Simulation summary

## TiSi2 [Fddd], chlorine trapped by the silicon vacancy, Cl next to 5 Ti and 9 Si, including the vacancy's formation, Cl taken from Cl2 gas, removed Si referred to the pure element
RPBE on rescaled r2SCAN geometries results
remark: not checked against measurements
solution energy without ZPE correction: 1.53 eV
zero-point-corrected dissolution energy (zero-point term from r²SCAN): 1.55 eV

## a-Si3N4 with 4.3 NH2/nm² and 4.3 NH/nm², reaction N-H* + SiH4 → N-SiH3* + H2, 1.16 nm² cell, gas at 10 Pa
transition-state theory on ωB97M-V//r2SCAN+rVV10 results
remark: r2SCAN+rVV10 missed its lab check on sticking probabilities; its edge-sharing tetrahedra may be unusually reactive; one patch of a glass that a learned potential made; the saddle may be that of another motion; the slab has a lower form
lg(r_net / s⁻¹) per site, competing pathways excluded, T = 150 °C: -14.0
lg(r_net / s⁻¹) per site, competing pathways excluded, T = 250 °C: -11.2
lg(r_net / s⁻¹) per site, competing pathways excluded, T = 350 °C: -9.3
lg(r_net / s⁻¹) per site, competing pathways excluded, T = 450 °C: -7.9

## H-covered Si(001)-2×1, with one Ge atom just under the site, reaction Si2H6(g) + H* → SiH3* + SiH4(g) (exchange with a surface group; the molecule's Si atom gives one of its own H atoms to the leaving group, and takes the surface's) at a surface Si atom, 2.36 nm² cell
HSE06-D3(BJ)//r2SCAN+rVV10 results
remark: not checked against measurements
binding energy before reaction (negative if bound): -0.53 eV
reaction energy from separated reactants to separated products: -0.39 eV
energy of reaction from isolated reactants to adsorbed products, before any product desorbs: -0.59 eV
desorption energy of the gas-phase product: 0.20 eV

## a-Al2O3 (7.2 OH/nm²), reaction O-H* + Ru(EtCp)2 → O-Ru(EtCp)* + EtCpH (Ru(EtCp)2 = bis(ethylcyclopentadienyl)ruthenium) at a full inhibitor layer of ethanol (bound by EtOH + OH* → C2H5O* + H2O; 5.4 per nm²), less one molecule per cell,, 1.11 nm² cell, gas at 10 Pa
transition-state theory on ωB97M-V//r2SCAN+rVV10 results
remark: not checked against measurements; no saddle was found; one patch of a glass that a learned potential made; the products lie above the transition state; the slab has a lower form; with estimated vibrations
lg(r_net / s⁻¹) per site, competing pathways excluded, T = 150 °C: -22.6
lg(r_net / s⁻¹) per site, competing pathways excluded, T = 250 °C: -18.7
lg(r_net / s⁻¹) per site, competing pathways excluded, T = 350 °C: -16.1

## Ir(111), with a quarter layer of O in fcc hollows (2×2), surface Ir atom (bonded to 9 Ir, and to Cl and Ta of the adsorbate; 1.2 Å below the adsorbate-free surface's top heavy atom) beside reacted TaCl5 (split into Cl4Ta (on Ir and O) and Cl (on Ir)), coverage 0.98 per nm²
r2SCAN on r2SCAN+rVV10 geometries results
remark: other products may be lower
ground-state q_Bader(Ir): 0.03 e
Ir Bader charge (core-hole state, incl. hole charge): -0.12 e

## amorphous InGaZnO4 (cooled at 3 K/ps), O atom (bonded to 1 Ga and 3 Zn; 3.42 Å from the defect) at an O vacancy (charge +2; the missing O was bonded to 2 In and 1 Ga; nearest metals In at 2.5 Å, In at 2.6 Å, Ga at 2.6 Å, Ga at 3.2 Å and Zn at 3.2 Å)
r2SCAN results
remark: such values missed their lab check; a learned potential made the glass
¹⁷O QCC (C_Q): -2.34 MHz
electric-field-gradient (EFG) asymmetry η: 0.81

## CH2C(CH2)NC(CH2)N adsorbed on Ni-terminated δ-Ni2Si(100) (axes b < a < c)
r2SCAN+rVV10//rev-vdW-DF2 results
remark: the same calculation in rev-vdW-DF2 missed its lab check
ΔE_form with CH4, NH3 and H2 gases as the energy reference: 6.88 eV

## an isolated pair of neutral H and Cu atoms, lowest electronic state found, head-on collision, by centre-of-mass energy
scalar-relativistic LDA results
remark: not checked against measurements
internuclear separation at closest approach for E = 1000 eV: 0.1584 Å
internuclear separation at closest approach for E = 3000 eV: 0.0796 Å

## Mo [Im-3m], Al-F pair (Al on Mo's site and F off-centre on a vacant Mo site), 108-site supercell
r2SCAN results
Al–F interatomic distance (most energetically favourable geometry identified): 2.45 Å

## Ga–Br pair (neutral atoms, isolated), lowest electronic state found, relative to the separate atoms
scalar-relativistic LDA results
remark: not checked against measurements
interatomic potential energy U(r) at r = 0.25 Å: 10964.8 eV
interatomic potential energy U(r) at r = 0.3 Å: 7146.1 eV
interatomic potential energy U(r) at r = 0.35 Å: 4735.4 eV
interatomic potential energy U(r) at r = 0.4 Å: 3291.0 eV
interatomic potential energy U(r) at r = 0.45 Å: 2359.7 eV
interatomic potential energy U(r) at r = 0.5 Å: 1715.4 eV

## bare Ru(0001) slab, reaction Ru(tmm)(CO)3 → C7H5O3Ru* + H* (by C-H scission; Ru(tmm)(CO)3 = tricarbonyl(trimethylenemethane)ruthenium) at a full inhibitor layer of CF3COOH (bound by CF3COOH → C2O2F3* + ½ H2; 6.3 per nm²), less one molecule per cell,, 1.57 nm² cell
r2SCAN+rVV10 results
remark: not checked against measurements; the inhibitors move aside, over an unknown barrier; the top may be a constrained point on the way into the layer
apparent activation energy relative to the separated reactants: 1.56 eV
transition-state destabilization by the inhibitor (positive if raised), inhibited minus uninhibited surface at their respective best sites: 5.19 eV

## monoclinic (P21/c) HfO2 with Gd on 12.5% and Ge on 6.25% of cation sites and compensating vacancies on 3.12% of O sites, stress-free, one quasi-random Hf26Gd4Ge2O62 cell
LDA results
remark: not checked against measurements; a more distorted form of the stress-free monoclinic phase is lower
ΔE vs. Pca2_1: -5.5 meV per formula unit